{"formula": "a-In-Zn-O (cation ratio In:Zn = 1:2)", "case": "O atom (of those within 4 Å) whose 1s level changes most at an O vacancy (charge +2)", "xc": "r2SCAN with a full core hole", "remark": "such values missed their lab check; a learned potential made the glass; some sites aren't minima in HSE06; some sites include a lasting rearrangement of the glass", "spectral centroid Ec of the O K-edge absorption over 528–548 eV at 1 eV broadening, calibrated using the measured ZnO peak and averaged over the 3 sites with 2 In + 1 Zn coordination [eV]": 538.42, "spectral centroid Ec of the O K-edge absorption over 528–548 eV at 1 eV broadening, calibrated using the measured ZnO peak and averaged over the 8 sites with 2 In + 2 Zn coordination [eV]": 538.30, "spectral centroid Ec of the O K-edge absorption over 528–548 eV at 1 eV broadening, calibrated using the measured ZnO peak and averaged over the 10 sites with 1 In + 3 Zn coordination [eV]": 538.41, "center of gravity of the O K-edge absorption from 528 to 548 eV (mean of the 5 sites coordinated to 4 Zn, 1 eV broadening, energy scale calibrated to the measured ZnO peak) [eV]": 538.49, "E_onset(defect) − E_onset(defect-free) for the O K edge of the same atom, averaged over 31 sites [eV]": -0.19, "O K-edge XANES onset shift vs. the same atom without the defect (min of 31 sites) [eV]": -1.05}
{"formula": "amorphous In-Ga-Zn-O (In:Ga:Zn = 10:1:1)", "case": "random O atom, pristine", "xc": "r2SCAN with half a core hole", "remark": "such values missed their lab check; a learned potential made the glass", "O K-edge absorption centroid (528–548 eV, 1 eV broadening, calibrated to the measured ZnO peak, maximum over 56 sites) [eV]": 539.04, "dispersion (1 s.d.) of oxygen K-edge X-ray absorption centroids across 56 sites [eV]": 0.29, "spectral centroid Ec of the O K-edge absorption over 528–548 eV at 1 eV broadening, calibrated using the measured ZnO peak and averaged over the 5 sites with 2 In + 1 Ga coordination [eV]": 538.52, "spectral centroid Ec of the O K-edge absorption over 528–548 eV at 1 eV broadening, calibrated using the measured ZnO peak and averaged over the 3 sites with 2 In + 1 Zn coordination [eV]": 538.63, "center of gravity of the O K-edge absorption from 528 to 548 eV (mean of the 14 sites coordinated to 3 In, 1 eV broadening, energy scale calibrated to the measured ZnO peak) [eV]": 538.36, "spectral centroid Ec of the O K-edge absorption over 528–548 eV at 1 eV broadening, calibrated using the measured ZnO peak and averaged over the 7 sites with 3 In + 1 Ga coordination [eV]": 538.67}
{"formula": "amorphous In-Ga-Zn-O (In:Ga:Zn = 1:2:1)", "case": "random O atom, pristine", "xc": "r2SCAN with a full core hole", "remark": "such values missed their lab check; a learned potential made the glass", "O K-edge XAS centroid (528–548 eV, 1 eV broadening, calibrated to the measured ZnO peak, averaged over 64 sites) [eV]": 538.61, "O K-edge XANES centroid energy (min. of 64 sites, range 528–548 eV, broadening 1 eV, calibrated to the expt. ZnO peak) [eV]": 538.06, "O K-edge absorption centroid (528–548 eV, 1 eV broadening, calibrated to the measured ZnO peak, maximum over 64 sites) [eV]": 539.14, "dispersion (1 s.d.) of oxygen K-edge X-ray absorption centroids across 64 sites [eV]": 0.27, "spectral centroid Ec of the O K-edge absorption over 528–548 eV at 1 eV broadening, calibrated using the measured ZnO peak and averaged over the 6 sites with 2 Ga + 1 Zn coordination [eV]": 538.78, "center of gravity of the O K-edge absorption from 528 to 548 eV (mean of the 3 sites coordinated to 3 Ga, 1 eV broadening, energy scale calibrated to the measured ZnO peak) [eV]": 539.10}
{"formula": "a-Ga-Zn-O (cation ratio Ga:Zn = 1:2)", "case": "hydroxyl's O at interstitial H (charge +1)", "xc": "r2SCAN with half a core hole", "remark": "such values missed their lab check; a learned potential made the glass; most sites include a lasting rearrangement of the glass", "spectral centroid Ec of the O K-edge absorption over 528–548 eV at 1 eV broadening, calibrated using the measured ZnO peak and averaged over the 7 sites with 1 Ga + 1 Zn coordination [eV]": 540.25, "spectral centroid Ec of the O K-edge absorption over 528–548 eV at 1 eV broadening, calibrated using the measured ZnO peak and averaged over the 6 sites with 1 Ga + 2 Zn coordination [eV]": 540.35, "center of gravity of the O K-edge absorption from 528 to 548 eV (mean of the 3 sites coordinated to 2 Zn, 1 eV broadening, energy scale calibrated to the measured ZnO peak) [eV]": 540.26, "center of gravity of the O K-edge absorption from 528 to 548 eV (mean of the 9 sites coordinated to 3 Zn, 1 eV broadening, energy scale calibrated to the measured ZnO peak) [eV]": 540.10, "E_onset(defect) − E_onset(defect-free) for the O K edge of the same atom, averaged over 27 sites [eV]": 1.97, "O K-edge XANES onset shift vs. the same atom without the defect (min of 27 sites) [eV]": 1.21}
{"formula": "amorphous In-Ga-Zn oxide (In:Ga:Zn = 5:1:6)", "case": "random O atom, defect-free", "xc": "r2SCAN with a full core hole", "remark": "such values missed their lab check; a learned potential made the glass", "O K-edge XAS centroid (528–548 eV, 1 eV broadening, calibrated to the measured ZnO peak, averaged over 56 sites) [eV]": 538.40, "O K-edge XANES centroid energy (min. of 56 sites, range 528–548 eV, broadening 1 eV, calibrated to the expt. ZnO peak) [eV]": 537.92, "O K-edge absorption centroid (528–548 eV, 1 eV broadening, calibrated to the measured ZnO peak, maximum over 56 sites) [eV]": 538.84, "dispersion (1 s.d.) of oxygen K-edge X-ray absorption centroids across 56 sites [eV]": 0.23, "spectral centroid Ec of the O K-edge absorption over 528–548 eV at 1 eV broadening, calibrated using the measured ZnO peak and averaged over the 3 sites with 2 In + 1 Zn coordination [eV]": 538.40, "spectral centroid Ec of the O K-edge absorption over 528–548 eV at 1 eV broadening, calibrated using the measured ZnO peak and averaged over the 11 sites with 2 In + 2 Zn coordination [eV]": 538.31}
{"formula": "amorphous In-Ga-Zn-O (In:Ga:Zn = 2:1:1)", "case": "random O atom, pristine", "xc": "r2SCAN with half a core hole", "remark": "such values missed their lab check; a learned potential made the glass", "centre of gravity of the oxygen K-edge absorption spectrum over 528–548 eV, with 1 eV broadening and calibration to the measured peak of ZnO, averaged across the 4 sites with 1 In, 2 Ga and 1 Zn as bonded neighbours [eV]": 539.01, "centre of gravity of the oxygen K-edge absorption spectrum over 528–548 eV, with 1 eV broadening and calibration to the measured peak of ZnO, averaged across the 5 sites with 1 In, 1 Ga and 1 Zn as bonded neighbours [eV]": 538.71}